Computed values

Calculations on orthorhombic Ga2SnO4 (#40) with r2SCAN yield a most intense Raman peak of 104 1/cm, a percentage of the total Raman spectral area in the strongest line of 19, an absolute Raman scattering efficiency of the strongest line of 130 ×10⁻⁹ per cm per sr, a differential Raman cross section per unit volume summed over all lines of 700 ×10⁻⁹ per cm per sr and an average high-frequency dielectric constant ε∞ of 3.93.

With r2SCAN, we obtain for tetragonal ScSnNbO6 (#102) a most intense Raman peak of 598 1/cm, a percentage of the total Raman spectral area in the strongest line of 25, an absolute Raman scattering efficiency of the strongest line of 190 ×10⁻⁹ per cm per sr, a differential Raman cross section per unit volume summed over all lines of 750 ×10⁻⁹ per cm per sr and an average high-frequency dielectric constant ε∞ of 4.82.